Calculated properties

We ran transition-state theory on optB88-vdW//r2SCAN+rVV10 on the reaction Ru(PhEt)(Et-chd) → Ru(PhEt)* + Et-chd (Ru(PhEt)(Et-chd) = (1-ethyl-1,4-cyclohexadiene)(ethylbenzene)ruthenium) on a-Si3N4 slab terminated by NH2 (4.3 nm⁻²) and NH (4.3 nm⁻²) (1.16 nm² slab cell, gas phase at 10 Pa) (remark: not checked against measurements; its edge-sharing tetrahedra may be unusually reactive; one patch of a glass that a learned potential made; the slab has a lower form) and found that its Arrhenius activation energy for desorption of the gaseous product at 250 °C is 0.63 eV and its log10 of the desorption rate constant of the gaseous product in s⁻¹ at 250 °C is 10.2. When the band of the wag of SiH2 bonded to Si (mixed with the wag of H bonded to two Si; one mode per cell) at the reacting site after the step Si2H6(g) → Si2H5* + H* (at the two atoms of one dimer (bare Si and bare Si)) on bare Si(001) slab with the (2×1) reconstruction (2.4 nm² per periodic cell) is calculated with r2SCAN+rVV10 (remark: not checked against measurements; this method's intensities are noisy on Si and Ge, and weak ones by twofold or more; the product may have lower forms), the surface-normal component of the infrared intensity per cell is 22 km/mol. We ran rev-vdW-DF2 on a 5-atom In cluster on graphene (lowest form found, unreacted with the surface) (remark: the same calculation in r2SCAN+rVV10 missed its lab check) and found that its E_b/n relative to isolated adatoms (positive = attractive) is 0.58 eV, its energy required to detach a single atom from the cluster onto the bare surface as an isolated adatom is 0.87 eV, its per-atom atomization energy of the supported cluster, to free atoms and the bare surface is 1.48 eV and its fragmentation energy into adsorbed clusters of 3 and 2 atoms is 1.75 eV. When fcc Ir Σ3(111)[1-10] symmetrical tilt grain boundary with C solute (area per solute atom of 0.77 nm²) is calculated with DFT-PBEsol (remark: the same calculation in r2SCAN missed its lab check), the impurity segregation energy at the preferred site with respect to an interstitial position in bulk Ir (negative = exothermic) is 0.01 eV. We ran RPBE on r2SCAN+rVV10 geometries on one Sr atom on free-standing pristine monolayer 1T-TiS2 (remark: the same calculation in r2SCAN+rVV10 missed its lab check) and found that its −ΔE_ads at the most stable site, relative to the free atom is 4.03 eV and its relative energy of the permeation transition state (reference: isolated atom) is 0.51 eV. When a 3-atom Pd cluster on hydroxylated α-Al2O3(0001), with 15.3 bridging OH per nm² (most stable of the structures adsorbed flat) is calculated with r2SCAN+rVV10 (remark: the flat form isn't level), the min. d(Pd–Pd), intracluster is 2.50 Å, the minimum distance to surface O atoms is 2.12 Å, the q_B(cluster) is -0.03 e, the Σm_Hirshfeld over the cluster atoms (spin only) is 1.9 Bohr magnetons and the E_adh, frozen free-cluster reference (positive = bound) is 1.78 eV. We ran r2SCAN+rVV10 with PBEsol's Born charges and ε∞ on Be-substituted rocksalt MgO (6 Be_Mg per 16-f.u. cell) (most favorable arrangement found, cell and ions relaxed, space group P1, pseudo-cubic axes with a ≤ b ≤ c, monodomain fixed-strain response at 0 K) (remark: this method missed its lab check; the rock-salt cell is probably only metastable; the rock-salt cell is far from its ideal form; r2SCAN+rVV10 misses the rise in permittivity seen in real (Be,Mg)O films) and found that its minimum principal static relative permittivity is 6.69, its middle eigenvalue of the static dielectric tensor is 8.42 and its ε_static (largest eigenvalue) is 18.1. When COH(ads) → CO(ads) + H(ads) on ε-TaN(10-11) (N termination) is calculated with harmonic transition-state theory on rev-vdW-DF2 (remark: this method missed its lab check on barriers), the 200 °C forward rate constant, log10(k/s⁻¹) is 8.7, the 300 °C forward rate constant, log10(k/s⁻¹) is 9.5, the 400 °C forward rate constant, log10(k/s⁻¹) is 10.0 and the common logarithm of the rate constant of the back reaction in s⁻¹ per site, at 300 °C and unit coverages is -0.4. We ran transition-state theory on rev-vdW-DF2//r2SCAN+rVV10 on the reaction [C6H13S]* + HfCp(NMe2)3 → NMe2* + [C6H13S]Hf(C5H5)(NMe2)2 (HfCp(NMe2)3 = (cyclopentadienyl)tris(dimethylamido)hafnium) at a full inhibitor layer of hexanethiol (bound by HexSH → C6H13S* + ½ H2; 6.1 per nm²), less one molecule per cell, on bare W(110) slab (1.48 nm² slab cell, gas phase at 10 Pa) (remark: not checked against measurements; from a constrained structure, not a true saddle; the final products' energy is unknown; the reference layer relaxed to a lower form; with estimated vibrations) and found that its log10 of the net rate per site in s⁻¹ at 150 °C, for this reaction in the absence of competing ones is -89.8, its log10 of the net rate per site in s⁻¹ at 250 °C, for this reaction in the absence of competing ones is -74.0 and its log10 of the net rate per site in s⁻¹ at 350 °C, for this reaction in the absence of competing ones is -63.2. We ran r2SCAN+rVV10 on one Kr atom in sp²-bonded amorphous phase of BN (saddle-point configuration in one cell's bottleneck window, ringed by 8 B and 8 N, centered 2.02 Å from the nearest glass atom before guest insertion, minimum Kr–B separation 2.48 Å) (remark: the glass is a bond-switching model) and found that its q_Bader(Kr) is 0.02 e, its largest shift in position of a host atom is 0.51 Å and its glass strain energy is 1.17 eV. We ran DFT (r2SCAN) on an O atom (bonded to 1 In and 2 Ga at 1.82 to 2.09 Å) (the higher in coupling of 2 such) in underdense amorphous InGaZnO4 of density 4.75 g/cm³ (pristine structure from quench run 3) (remark: such values missed their lab check; a learned potential made the glass) and found that its ¹⁷O quadrupole coupling constant (C_Q) is 5.26 MHz and its electric field gradient asymmetry parameter is 0.71. When SiH2OH_ads → SiHOH_ads + H_ads on silicon-terminated tetragonal MoSi2(112) is calculated with optB88-vdW//rev-vdW-DF2 (remark: the same calculation in rev-vdW-DF2 missed its lab check; the barrier may be too low, as DFT didn't follow the whole path), the activation energy from the adsorbed reactant is 0.70 eV. We ran r2SCAN+rVV10//rev-vdW-DF2 on BH3* dissociation to BH2* + H* at the (111) surface of copper (remark: not checked against measurements) and found that its reaction energy at infinite separation of the adsorbed species is 0.44 eV. When silicon diffusion via vacancies in niobium(III) nitride [P-6m2] (N sublattice, paired with V_N, rich limits at the elemental references or the onset of spontaneous vacancy formation, other compounds not considered) is calculated with DFT (r2SCAN) (remark: this method missed its lab check; diffusion in real samples may be far faster), the diffusion activation energy at the equilibrium vacancy concentration under Nb-rich conditions is 5.34 eV and the diffusion activation energy at the equilibrium vacancy concentration under N-rich conditions is 8.00 eV. When the reaction Ir(Me-amd)* → Ir(CH3NC(CH3)NCH2)* + H* on Al/Ir-terminated IrAl(110) (Me-amd: N,N'-dimethylacetamidinate) is calculated with RPBE//rev-vdW-DF2 (remark: this method puts whole depositions too far uphill), the reaction energy at infinite separation of the adsorbed species is 0.29 eV. We ran rev-vdW-DF2//r2SCAN+rVV10 on the reaction MoO2Br2 → MoO2* + Br* + Br* (in which further bonds part too) on bare C54-TiSi2(001) (1.57 nm² cell) (remark: r2SCAN+rVV10 missed its lab check on barriers; a lower path may exist; its electronic state is in doubt; other bonds change too; the slab has a lower form) and found that its apparent barrier (transition state vs. separated reactants) is -5.32 eV. We ran ωB97X-D3(BJ) on the saddle point for the gas-phase MoO2I2 + N2H4 → MoO2(NH2NH)I + HI protonolysis reaction (step 2 of 2 on the singlet surface) and found that its magnitude of the imaginary vibrational frequency is 526 cm-1 and its Hirshfeld partial charge summed over the first reactant's atoms is -0.26 e. We ran rev-vdW-DF2 on O on Se's site beside O on Se's site in the same plane in free-standing monolayer 2H-WSe2 (remark: not checked against measurements) and found that its E_form (neutral, O2(g) and Se(s) reservoirs) is -3.62 eV. When the gas-phase dissociative electron attachment e⁻ + TeCl(OMe) → Te(OMe)⁻ + Cl is calculated with B2GP-PLYP-D3(BJ)//ωB97X-D3(BJ) (remark: not checked against measurements), the thermodynamic energy threshold E_thr at 0 K is 0.86 eV. When the gas-phase dissociation Ti(NMe2)2(OH)2⁻ → Ti(NMe2)(OH)2⁻ + NMe2 is calculated with ωB97M-V//ωB97X-D3(BJ) (remark: not checked against measurements; a ground state's spin is unsure), the D(0 K) is 3.34 eV. We ran DFT (r2SCAN) on a Si dangling bond (backed by three O) near the interface of SiO2 on Si0.75Ge0.25(110) strained to Si (4.3 Å into the amorphous SiO2 from interface 2) (remark: one site in one model; the same calculation in HSE06 missed its lab check) and found that its E(+1/0) − E_V, with E_V of Si0.75Ge0.25 is 0.29 eV. We ran CCSD(T)//PBE0-D3(BJ) on the gas-phase reaction SnH3Ph → SnH2 + C6H6 (remark: not checked against measurements) and found that its enthalpy of reaction at 298 K is 54.9 kJ/mol. We ran LDA on r2SCAN+rVV10 geometries on a free-standing (011) film of 8 cation layers cut from polar orthorhombic (Pca21) ZrO2 (polar axis c, with 1 × (O replaced by NH) on each face per 38 Å² cell, faces named by its polarization as cut) (remark: not checked against measurements) and found that its E_rel of the parent crystal (reference: bulk monoclinic P21/c) is 40.1 meV per cation. We ran ωB97M-V/SMD//B3LYP-D4 on aqueous Sn-O scission with HF2⁻ as the etching species (Sn(OH)3-OSn(OH)3 cluster for SnO2) (3 additional explicit water molecules, 1 M etchant, pathway in which the metal first binds the incoming group) (remark: this method missed its lab check; includes the metal's uptake of water; the metal may hold too few waters; forms with a further bridge, which can be much lower, were left out) and found that its ΔG(separated reactants → product complex) at 25 °C is -102.1 kJ/mol. We ran RPBE-D3//r2SCAN+rVV10 on Cl2 adsorbed on hydroxylated monoclinic HfO2(-111), with 2.3 terminal OH and 2.3 bridging OH per nm² (coverage 0.76 per nm², intact) (remark: not checked against measurements) and found that its adsorbate binding energy E_b (more negative = stronger binding) is -0.58 eV. When a Zn atom (with a share of the trapped electrons; neighbours O at 1.91, 1.99 and 2.10 Å; nearest metal Zn at 2.42 Å; 1.83 Å from the defect) at an O vacancy (charge 0; the missing O was bonded to 1 In and 3 Zn; nearest metals Zn at 1.5 Å, Zn at 1.7 Å, Zn at 1.8 Å, In at 2.3 Å and Zn at 3.3 Å) in a-In–Ga–Zn–O with cation ratio In:Ga:Zn = 1:1:4 is calculated with DFT (r2SCAN) (remark: a learned potential made the glass), the additional s electron count in the atom's sphere compared with its defect-free value is 0.06. When the reaction Zn(CH3)2(g) + H* → ZnCH3* + CH4(g) (exchange with a surface group; the molecule's C atom bonds to the surface group's H atom, and the rest of the molecule stays on the surface) at a surface P atom on H-capped InP(001)-2×2 (one H per dimer, 1.39 nm² cell) is calculated with rev-vdW-DF2//r2SCAN+rVV10 (remark: not checked against measurements), the adsorption energy before reaction, E(adsorbed) − E(separated) is -0.46 eV, the reaction energy ΔE, separated reactants → separated products is -1.09 eV, the reaction energy excluding product desorption (separated reactants to adsorbed products) is -1.27 eV and the desorption energy of the gaseous product is 0.18 eV. When polar o-ZrO2 with 6.25% of the cations replaced by La and 1.56% of the O sites left vacant as compensation (zero external stress, random alloy modelled by one Zr30La2O63 SQS) is calculated with DFT (r2SCAN) (remark: not checked against measurements), the average ion-clamped dielectric constant ε_∞ is 4.98. When the point defect H(i) in vanadium metal [Im-3m] (ground-state configuration, H adjacent to 4 V) is calculated with DFT (r2SCAN) (remark: run without spin, though r2SCAN would give the crystal moments), the H Bader charge is -0.73 e and the Bader atomic volume of hydrogen is 4.4 Å³. We ran ωB97M-V//ωB97X-D3(BJ) on the fragmentation of gaseous SiCl2(SH)⁺ to SiCl(SH)⁺ and a neutral Cl atom (remark: not checked against measurements) and found that its D(0 K) is 4.52 eV. We ran harmonic transition-state theory on RPBE//rev-vdW-DF2 on dissociation of adsorbed C2H2 into CHC* and H* on Al-terminated Al3Ti(110) and found that its 200 °C forward rate constant, log10(k/s⁻¹) is 4.9, its 300 °C forward rate constant, log10(k/s⁻¹) is 6.4, its 400 °C forward rate constant, log10(k/s⁻¹) is 7.5, its common logarithm of the rate constant of the back reaction in s⁻¹ per site, at 300 °C and unit coverages is 11.1 and its log10 of the reaction probability per incident gas molecule at 300 °C is 0.0. When a Zn atom (bonded to 5 O; 2.60 Å from the defect) at interstitial H (charge +1; as a hydroxyl; nearest metals Zn at 2.5 Å, Zn at 2.6 Å, Zn at 2.6 Å, Zn at 2.9 Å and Zn at 3.0 Å) in a-In–Ga–Zn–O with cation ratio In:Ga:Zn = 1:1:2 is calculated with HSE06 on r2SCAN geometries (remark: such values missed their lab check; a learned potential made the glass; includes a lasting rearrangement of the glass), the ⁶⁷Zn quadrupolar coupling constant C_Q is -28.0 MHz.